Computed values

- dissociative electron ionisation of an isolated InHCl molecule giving neutral InH, Cl⁺ and 2 outgoing electrons: ωB97M-V//ωB97X-D3(BJ) (remark: not checked against measurements) thermochemical threshold energy at 0 K 15.70 eV
- gas-phase dissociative ionization e⁻ + C7F8 → C7F7 (SMILES F[C](F)c1c(F)c(F)c(F)c(F)c1F) + F⁺ + 2 e⁻, parent molecule: octafluorotoluene: PBE0-D3(BJ)//ωB97X-D3(BJ) thermochemical threshold energy at 0 K 22.24 eV
- reaction AlCl2(SH)(g) + e⁻ → AlCl2(g) + SH⁻(g): r2SCAN-D4//ωB97X-D3(BJ) (remark: not checked against measurements) thermochemical threshold energy at 0 K 1.65 eV
- gas-phase dissociative ionization e⁻ + SnCl4(NCMe) → SnCl3(NCMe)⁺ + Cl + 2 e⁻, NCMe: acetonitrile: r2SCAN-D4//ωB97X-D3(BJ) (remark: not checked against measurements) thermochemical threshold energy at 0 K 10.15 eV
- the gas-phase dissociative electron attachment e⁻ + SnMe(OMe)3 → Sn(OMe)3 + CH3⁻: ωB97M-V//ωB97X-D3(BJ) (remark: not checked against measurements) thermochemical threshold energy at 0 K 2.84 eV
- gas-phase ion-pair dissociation e⁻ + SiCl2BrI → SiCl2Br⁺ + I⁻ + e⁻: ωB97M-V//ωB97X-D3(BJ) (remark: not checked against measurements) thermochemical threshold energy at 0 K 7.78 eV
- the gas-phase dissociative ionization e⁻ + N2H → N2 + H⁺ + 2 e⁻, parent molecule: diazenyl radical: r2SCAN-D4//ωB97X-D3(BJ) (remark: not checked against measurements; the neutral has a lower form) thermochemical threshold energy at 0 K 13.57 eV
- gas-phase dissociative electron attachment e⁻ + Mo(MeCp)(CO)2(NO) → Mo(MeCp)(CO)2 + NO⁻: ωB97M-V//ωB97X-D3(BJ) (remark: not checked against measurements) thermochemical threshold energy at 0 K 2.98 eV
- gas-phase dissociative ionization e⁻ + NHSiMe3 → (CH3)3SiN + H⁺ + 2 e⁻, parent molecule: trimethylsilylaminyl radical: r2SCAN-D4//ωB97X-D3(BJ) (remark: not checked against measurements) thermochemical threshold energy at 0 K 17.67 eV
- dissociative electron ionisation of an isolated OsBr4 molecule into OsBr3⁺, atomic bromine and 2 outgoing electrons: r2SCAN-D4//ωB97X-D3(BJ) (remark: not checked against measurements; a ground state's spin is unsure) thermochemical threshold energy at 0 K 10.95 eV
- dissociative electron ionisation of an isolated IrH(CO)3 molecule into Ir(CO)3⁺, atomic hydrogen and 2 outgoing electrons: PBE0-D3(BJ)//ωB97X-D3(BJ) (remark: not checked against measurements) thermochemical threshold energy at 0 K 11.01 eV
- gas-phase CF3⁺ formation via e⁻ + Mo(CF3)Cl5 → MoCl5 + CF3⁺ + 2e⁻: B2GP-PLYP-D3(BJ)//ωB97X-D3(BJ) (remark: not checked against measurements) thermochemical threshold energy at 0 K 9.67 eV
- gas-phase dissociative electron attachment e⁻ + SiMe2(OSiMe3) → SiMe(OSiMe3) + CH3⁻: PBE0-D3(BJ)//ωB97X-D3(BJ) (remark: not checked against measurements) thermochemical threshold energy at 0 K 2.52 eV
- gas-phase ion-pair formation e⁻ + Nb(NtBu)Cl2 → NbCl2⁻ + NtBu⁺ (rearranged) + e⁻: r2SCAN-D4//ωB97X-D3(BJ) (remark: not checked against measurements; a ground state's spin is unsure) thermochemical threshold energy at 0 K 10.26 eV
- dissociative electron attachment to gas-phase LaCl2(SH) producing LaCl2⁻ and SH: PBE0-D3(BJ)//ωB97X-D3(BJ) (remark: not checked against measurements) thermochemical threshold energy at 0 K 2.81 eV
- NbF4(CO) + F⁻ channel of DEA to gaseous NbF5(CO): B2GP-PLYP-D3(BJ)//ωB97X-D3(BJ) (remark: not checked against measurements) thermochemical threshold energy at 0 K 1.93 eV